| Crystal | Space group | Case | Functional | Bulk modulus B [GPa] |
|---|---|---|---|---|
| ScMgCuHg | P4/nmm, #129 | no spin | r2SCAN | 82 |